DFT results

- monoclinic NiCu4Ge2S7 [C2, No. 5]: r²SCAN computed bandgap 0.00 eV
- Cs2NbHO3 [Cm]: HSE computed bandgap 3.89 eV
- tetragonal TlK3O2 [P-4m2, No. 115]: DD-r2SCANH with spin-orbit coupling computed bandgap 2.26 eV
- tetragonal Ba(OH)Cl·2H2O [P4/nmm, No. 129]: HSE computed bandgap 5.89 eV
- monoclinic Y3LaI6 [Cm, No. 8]: HSE computed bandgap 0.83 eV
- orthorhombic ordered BeSe0.6S0.4 [Cmc2_1, No. 36]: HSE computed bandgap 4.27 eV
- MnO(SeO4) [C2/c]: r2SCAN+U computed bandgap 0.85 eV
- AgCl2 [P42/m]: HSE computed bandgap 1.69 eV